Calculated properties

| compound | space group | theory | result |
|---|---|---|---|
| Sr2Cu2O5 | Pmmm | r2SCAN | magnetization M 0.0 Bohr magnetons per atom |
| RbY(SeO3)Cl2 | P-1 | r2SCAN | depth of the in-gap state of the self-trapped hole 3.25 eV; E_ST(h⁺) 1.28 eV |
| Mg–O in AlN | - | VASP (PBE+U) | transition level referenced to the VBM 0.1350 eV; common logarithm of the hole capture coefficient C_h -8.14 cm³/s; peak temperature in the DLTS spectrum 83.4 K; PL energy 4.90 eV |
| ClHTh | R3̄m | r2SCAN+rVV10 | density ρ 7.54 g cm⁻³; cohesive energy per atom 4.69 eV atom⁻¹; total DOS at the Fermi energy 0.34 per eV per atom |
| F–Si(NH)–S–Si(O)–Cl dimers | - | PBE | strain and steric energy 2.16 eV per dimer; ionisation energy 5.85 eV |
| CoBe₃ intermetallic | Pm3̄m | PBE | formation energy -0.2 eV atom⁻¹ |
| MgTiN₂ (magnesium titanium nitride) | R3̄m | r2SCAN | magnetization M 0.0 Bohr magnetons per atom |
| OsPS | P21/c | r2SCAN | cell volume per atom 15 A^3/atom |
| SiH2Cl(SMe), 300 °C | - | B3LYP-D3(BJ) saddle energies with OrbMol vibrations in transition-state theory | log₁₀(selectivity for oxide) -4.55 |
| TlBiO₂ (thallium bismuth oxide) | P2/c | DD-r2SCANH with spin-orbit coupling | computed energy gap 2.5 eV |
| NaYTiO₄ (sodium yttrium titanium oxide) | P4̄2₁m | r2SCAN | cell volume per atom 12 A^3/atom |
| Ca₂CeO₄ (calcium cerium oxide) | Pbam | HSE06 | computed energy gap 4.1 eV |